monoclinic MnNiLa2O6
functional: r²SCAN+U
La-projected mean phonon frequency: 130 cm⁻¹
Ni-projected mean phonon frequency: 244 cm⁻¹
Mn-projected mean phonon frequency: 348 cm⁻¹
O-projected mean phonon frequency: 400 cm⁻¹

Al2CaGe2O8 [P-3, trigonal]
functional: r2SCAN
Ca-projected mean phonon frequency: 200 cm⁻¹
Al-projected mean phonon frequency: 487 cm⁻¹
Ge-projected mean phonon frequency: 306 cm⁻¹
O-projected mean phonon frequency: 484 cm⁻¹

TcRbF8 [P4/nmm, tetragonal]
functional: r2SCAN
Rb-projected mean phonon frequency: 69 cm⁻¹
Tc-projected mean phonon frequency: 307 cm⁻¹
F-projected mean phonon frequency: 338 cm⁻¹

CoCs3Cl5 [I4/mcm, tetragonal]
functional: r²SCAN+U+rVV10
Cs-projected mean phonon frequency: 57 cm⁻¹
Co-projected mean phonon frequency: 183 cm⁻¹
Cl-projected mean phonon frequency: 137 cm⁻¹

Ta7LuO19 [P-6c2, hexagonal]
functional: r2SCAN
Lu-projected mean phonon frequency: 92 cm⁻¹
Ta-projected mean phonon frequency: 182 cm⁻¹
O-projected mean phonon frequency: 462 cm⁻¹

Ti5Si3 [I4/mcm, tetragonal]
functional: r2SCAN
Ti-projected mean phonon frequency: 229 cm⁻¹
Si-projected mean phonon frequency: 321 cm⁻¹

TiOCl [Pmmn, orthorhombic]
functional: r²SCAN+U+rVV10
Ti-projected mean phonon frequency: 271 cm⁻¹
O-projected mean phonon frequency: 434 cm⁻¹
Cl-projected mean phonon frequency: 189 cm⁻¹

LiNO3 [R-3c, rhombohedral]
functional: r2SCAN
Li-projected mean phonon frequency: 300 cm⁻¹
N-projected mean phonon frequency: 959 cm⁻¹
O-projected mean phonon frequency: 498 cm⁻¹